Simulation summary

## intermetallic V4Rh5Pt4 (#87)
r²SCAN results
fractional change in magnetic moment per fractional change in volume: 5.31
bulk modulus: 252 GPa

## intermetallic CrPt9In2 (#123)
r²SCAN results
fractional change in magnetic moment per fractional change in volume: 1.03
bulk modulus: 224 GPa

## intermetallic Ti2Co4GaAl (#123)
r²SCAN results
fractional change in magnetic moment per fractional change in volume: 1.94
bulk modulus: 174 GPa

## intermetallic CrPt2 (#139)
r²SCAN results
fractional change in magnetic moment per fractional change in volume: 1.09
bulk modulus: 222 GPa

## intermetallic Zr2FeNi3 (#166)
r²SCAN results
fractional change in magnetic moment per fractional change in volume: 2.01
bulk modulus: 158 GPa

## intermetallic Ti2NbPt3 (#74)
r²SCAN results
fractional change in magnetic moment per fractional change in volume: 2.62
bulk modulus: 219 GPa

## intermetallic Cr2Co3Ir3 (#6)
r²SCAN results
fractional change in magnetic moment per fractional change in volume: 1.64
bulk modulus: 212 GPa

## CaMnP2O7 (#2)
r²SCAN+U results
fractional change in magnetic moment per fractional change in volume: 0.01
bulk modulus: 62.8 GPa

## intermetallic Sc4CoRh (#15)
r²SCAN results
fractional change in magnetic moment per fractional change in volume: 2.21
bulk modulus: 76.4 GPa

## cobalt zinc nitride (Co3ZnN) (#221)
r²SCAN results
fractional change in magnetic moment per fractional change in volume: 0.95
bulk modulus: 221 GPa

## intermetallic FeRhPdZn (#216)
r²SCAN results
fractional change in magnetic moment per fractional change in volume: 0.26
bulk modulus: 190 GPa

## intermetallic La2MnPd3Sn4 (#115)
r²SCAN results
fractional change in magnetic moment per fractional change in volume: 0.29
bulk modulus: 90.7 GPa